Computed values

Calculations on WC-type NbN(11-20) surface (4.4 Å slab) with DFT (PBEsol) yield a density of states within about 0.2 eV of the Fermi level of 0.817 states/eV per atom.

Calculations on a sheet of vulcanite (CuTe) (Pmmn) (3 layers) with PBE+D3 yield a density of states within about 0.2 eV of the Fermi level of 0.385 states/eV per atom.

Calculations on intermetallic Zr2Rh(101) surface (I4/mcm) (8.4 Å slab) with DFT (r2SCAN) yield a density of states within about 0.2 eV of the Fermi level of 1.151 states/eV per atom.

With DFT (PBE), we obtain for the (101) surface of RhCo2Pt3 (P4/mmm) (10.6 Å film) a density of states within about 0.2 eV of the Fermi level of 1.397 states/eV per atom, a spin polarisation near the Fermi level of -30.16 % and a largest spin moment on one atom of 2.057 μB.